[r²SCAN on r²SCAN+rVV10 geometries] adsorbate-free β-Ga2O3(010), surface Ga atom (bonded to 3 O, and to Cl of the adsorbate; level with the adsorbate-free surface's top heavy atom) beside reacted BCl3 (split into BCl2 (on Ga and O) and Cl (on Ga)), coverage 0.73 per nm² (remark: the surface is metastable, as it has a lower form; other products may be lower): ground-state partial charge on Ga from Bader analysis = 1.85 e, final-state Bader charge of Ga, including the core-hole charge = 2.19 e
[RPBE//rev-vdW-DF2] NH3* → NH2* + H* on Mo(321) precovered with 2.7 CH2CHCH2/nm², 1.11 nm² cell (remark: not checked against measurements): reaction energy for separately adsorbed reactants and products = -0.85 eV
[r²SCAN+rVV10] amorphous GeS2, reaction S-S + CH3OH → S-OCH3 + H-S of one molecule with one S-S bond, at one 2.06 Å bond picked for a low product, with the attacked S bonded to 1 S and 1 Ge, and the leaving S to 1 S and 1 Ge at an angle of 95° to the bond (remark: barely checked against measurements; a learned potential made the glass; probably about 0.2 eV too low, to judge by coupled cluster on molecules; the highest of 2 saddles): TS energy (relative to the isolated molecule and bare glass) = 2.80 eV, energy barrier relative to the most stable pre-reaction complex at the bond = 3.24 eV
[HSE06 ΔSCF] amorphous ZrO2 film on amorphous Al2O3, O atom (bonded to 3 Al at 1.78 to 1.84 Å; 3.4 Å from the defect's centre; 4.6 Å into the amorphous Al2O3 from the other interface) at an O vacancy (charge +2; 5.2 Å into the amorphous Al2O3 from the interface) in a stack (remark: atoms' shifts narrowly missed their lab check; one small model of the interface; includes a wider rearrangement of the stack): ΔEB(O 1s) relative to the same atom in the defect-free system = 1.76 eV
[DD-r²SCAN] alpha-Al2O3 (space group R-3c), As on Al's site, net spin 1 μB at charge +1 and 0 μB at charge 0 (remark: one charge is never the lowest (negative U); such values missed their lab check): E(q = +1, Req of q = 0) − E(q = +1, Req of q = +1) = 1.52 eV, Huang–Rhys factor on the q = +1 potential energy surface, starting from the q = 0 structure = 20, ħΩ (charge +1, +1/0 configuration coordinate) = 68 meV, E(q = 0, Req of q = +1) − E(q = 0, Req of q = 0) = 1.73 eV, Huang–Rhys factor on the q = 0 potential energy surface, starting from the q = +1 structure = 23, ħΩ (charge 0, +1/0 configuration coordinate) = 69 meV
[r²SCAN+rVV10] amorphous SiO2 slab bearing 4.1 OH per square nanometer of surface, band of the N-C stretch of CH2 bonded to C and N (mixed with the N-C stretch of CH3 bonded to N; one mode per cell) at the reacting site before the step O-H* + (O)2Hf(NEtMe)2* → (O)3Hf(NEtMe)* + HNEtMe (earlier: Hf(NEtMe)4 binds at O-H and loses NEtMe as HNEtMe, then the grafted group loses NEtMe as HNEtMe to another O-H), 1.5 nm² cell (remark: such values missed their lab check in r2SCAN+rVV10; one small patch, and a learned potential made the glass): harmonic wavenumber = 1161 cm-1
[r²SCAN ΔSCF on r²SCAN+rVV10 geometries] bare m-ZrO2(-111) surface, Cl atom (in Cl2Si; bonded to Si; one of 2 alike) of the adsorbed product of the step SiCl3* → SiCl2* + Cl* (earlier: Si2Cl6 dissociates at its bond to SiCl3; SiCl3 = trichlorosilyl), coverage 0.75 per nm² (remark: not checked against measurements; the product may have lower forms): chemical shift ΔEb of the chlorine 2p3/2 binding energy relative to chlorine bonded to silicon in Si2Cl6 vapour = -2.03 eV, initial-state contribution to the Cl 2p3/2 core-level shift relative to Cl bonded to Si in gas-phase Si2Cl6 = -1.09 eV, final-state contribution to the Cl 2p3/2 core-level shift relative to Cl bonded to Si in gas-phase Si2Cl6 = -0.94 eV
[HSE06-D3(BJ)//r²SCAN+rVV10] otherwise H-covered Ge(001)-2×1, reaction SiCl4(g) → SiCl3* + Cl* (dissociative adsorption; SiCl3 goes to the Ge atom and Cl to the Sn atom) at neighbouring atoms of two dimers in one row (bare Ge and bare Sn), 2.56 nm² cell (remark: not checked against measurements): adsorption energy prior to reaction, negative for binding = -0.65 eV, reaction energy ΔE, separated reactants → product = -2.07 eV
[DD-PBE0 on HSE06 geometries] 4H-SiC, complex of substitutional nitrogen on the carbon site and substitutional magnesium on the silicon site, 4H polytype, charge +1, spin 1, on the hexagonal site of C and the quasi-cubic site of Si, about Cs symmetry, nucleus: Mg with 1 N at 2.04 Å and 3 C at 2.13 to 2.14 Å, part of the defect, 2.13 Å from the atom with the most spin (remark: the isotropic part lacks core polarization): ²⁵Mg Fermi contact term a_iso = 8.65 MHz, b(²⁵Mg) = (A∥ − a)/2 = 1.63 MHz
[DFT-r2SCAN] diffusion of the pair of substitutional Si and a vacancy on Ni sites along the Σ5 (210)[001] symmetric tilt grain boundary in CsCl-type NiAl (remark: not checked against measurements; the defect's lowest form includes an antisite, and might come apart; a path might leave an antisite behind; a lower path may exist): ΔEm ([001]) = 1.48 eV, ΔEm ([1-20]) = 2.69 eV, lowest activation energy for migration along the boundary minus that in the bulk = -1.02 eV, migration barrier in the easiest direction minus the bulk's, plus the segregation energy = -2.46 eV
[DFT-r2SCAN] amorphous Ga-Zn oxide (Ga:Zn = 2:1), Ga atom (neighbours O at 1.85, 1.88 and 1.92 Å; H at 1.59 Å; nearest metal Ga at 3.16 Å; 1.59 Å from the defect) at an O vacancy holding one H (charge +1; as H on metal; the missing O was bonded to 2 Ga and 1 Zn; nearest metals Ga at 1.6 Å, Zn at 2.4 Å, Ga at 2.4 Å, Ga at 3.1 Å and Ga at 3.1 Å) (remark: not checked against measurements; a learned potential made the glass; without the cell's charged background, about 0.2 eV higher per unit of positive charge; with the core hole its sign may differ): initial-state Ga 1s core-level binding energy shift relative to the Ga average in the defect-free film = 0.74 eV, Ga 1s BE shift (initial state only, same atom, defective minus pristine) = 0.61 eV
[RPBE//r²SCAN+rVV10] NiCl2(10-14), ligand transfer Cl* + CH3COOH → CH3COO* + HCl, which hands CH3COO to a top Ni atom (originally bonded to 5 Cl), 1.44 nm² cell (remark: not checked against measurements): pre-reaction adsorption energy, negative for a bound state = -0.34 eV, reaction energy at infinite separation of both reactants and products = 0.63 eV, energy of the adsorbed products relative to the separated reactants, before desorption = 1.00 eV, desorption energy of the volatile product = -0.37 eV
[r²SCAN on HSE06 geometries] ordered Hf0.5Zr0.5O2 (space group Pc), complex of substitutional carbon on the oxygen site and substitutional aluminum on the hafnium site, polar orthorhombic phase, Hf and Zr in alternate (001) planes, charge 0, spin 1/2, on the O site with 2 Hf and 1 Zr at a mean 2.11 Å, about C1 symmetry, nucleus: C with 1 O at 1.47 Å, 1 Al at 1.93 Å and 1 Zr at 2.31 Å, part of the defect and with the most spin: N↑ − N↓ in the atom's Voronoi cell = 0.748 electrons
[RPBE//rev-vdW-DF2] IrCp(CO)2 adsorbed on Ir(111) precovered with 7.4 O per nm², 1.61 nm² cell (remark: the same calculation in rev-vdW-DF2 missed its lab check on clean surfaces; an adsorbate's ring lies on the surface, and has nearly left its metal; it binds differently on the clean surface): ΔΔE_ads vs. clean surface (positive = weaker binding) = 1.10 eV
[DFT-r2SCAN] InGaZnO4 (space group P2/m), complex of an interstitial fluorine atom and substitutional lithium on the zinc site, with its cations ordered, net spin 1 μB at charge -1 and 0 μB at charge -2 (remark: the pair isn't bound at some charges; from an extrapolated curve; such barriers missed their lab check, and real ones can be far lower): Eb (Marcus), electron capture, q = -1 = 0.02 eV, classical thermal barrier for hole capture from the 1D configuration-coordinate model, starting charge state -2 = 0.02 eV, Marcus barrier for valence-band hole capture by the -2 charge state = 0.00 eV
[ωB97M-V/SMD//B3LYP-D4] intermediate in the aqueous cleavage of the Si-O bond of Si(OSiH3)(OH)2-OH (a cluster model of SiO2) by OH⁻, 3 further explicit waters, etchant at 1 mol/L, associative path; at this point: adduct: Wiberg bond index (WBI) for the Si-O bond to the departing group = 0.69, intrinsic atomic orbital partial charge on the central silicon atom = 1.86 e, net atomic charge of the leaving O from IAO population analysis = -0.93 e
[rev-vdW-DF2] subsurface interstitial N under the ferromagnetic Ni(111) surface, 2.1 N atoms/nm², most stable site up to 2.15 Å deep (remark: this method missed its lab check on pure metals): E_abs(N) vs. NH3(g) − 3/2 H2(g) (exothermic if < 0) = 1.12 eV, ΔE vs. N(ads) = 0.55 eV
[DFT-r2SCAN] amorphous ternary oxide containing gallium and zinc in a mole ratio of 5 to 1, Ga atom (bonded to 5 O; 3.54 Å from the defect) at an O vacancy holding two H (charge 0; as two H on metals; the missing O was bonded to 3 Ga; nearest metals Ga at 1.8 Å, Ga at 2.1 Å, Ga at 2.2 Å, Ga at 3.1 Å and Zn at 3.4 Å) (remark: such values missed their lab check; a learned potential made the glass): C_Q(⁷¹Ga) = 10.6 MHz, EFG asymmetry parameter η = 0.71
[HSE06 on r²SCAN+rVV10 geometries] zinc blende AlN with Be on 12.5% of the cation sites and Ti on 12.5% of the cation sites, stress-free, one quasi-random Al36Be6Ti6N48 cell (remark: not checked against measurements): energy difference from the wurtzite phase, E − E_wurtzite = 34.9 meV per formula unit
[ωB97M-V/C-PCM//B3LYP-D4] Sn-O hydrolysis step in acidic wet etching of SnO2 (modeled by the Sn(OH)3-OSn(OH)3 cluster) with aqueous H3O⁺, 6 further explicit waters, etchant at 1 mol/L, hydrolysis (remark: this method missed its lab check; the change with temperature is unreliable; the metal has fewer neighbors than in many solids, so may react far more easily than its film; the metal may hold too few waters; ωB97M-V's barriers on metals are below measured ones; forms with a further bridge, which can be much lower, were left out): log10(k_Eyring/s⁻¹) per bond at 80 °C with 1 mol/L etchant = 1.6, log10(k_Eyring/s⁻¹) per bond at 160 °C with 1 mol/L etchant = 3.6
[rev-vdW-DF2] bare Ta(110) surface, band of the C-H stretch of CH bonded to two C and two Ta (4 modes per cell) at the reacting site after the step RuCp2 → Ru(C5H5)* + C5H5*, 1.2 nm² cell (remark: the product may have lower forms): average bond length for the stretching mode = 1.100 angstrom
[RPBE] Si dangling bond (backed by one Ge, one O and one Si) near the interface of HfO2/SiO2 on Si0.75Ge0.25(001) strained to Si, 0.6 Å into the Si0.75Ge0.25 from interface 1, the upper (001) face of Si0.75Ge0.25 against SiO2, total charge 0, reaction: Si• + H2O → Si-OH + H (remark: one path at one site in one model; the released atom ends up bonded, not free; an end point may not be fully relaxed; the products have a lower arrangement; not checked against measurements): reverse energy barrier = 0.54 eV
[rev-vdW-DF2] Al(CH3CH(CH2)CH3)2(CH3O) adsorbed on Al-terminated D023-ZrAl3(110) (remark: this method missed its lab check; some starts fell apart, so it may be short-lived): energy of adsorption (negative = exothermic) = -2.20 eV, ΔEf [Al(s), CH4(g), H2O(g), H2(g) reference] = 3.34 eV
[PW6B95-D3(BJ)//ωB97X-D3(BJ)] gas-phase oxidative addition of SiH2Cl2 to Cu(acac) to give Cu(SiH2Cl)(acac)Cl, acac: acetylacetonate (remark: the same calculation in ωB97M-V missed its lab check on transition metals' reaction enthalpies; a species has a lower, rearranged form; a species is a high-lying triplet, not what would really form): 298 K reaction enthalpy = 123.4 kJ/mol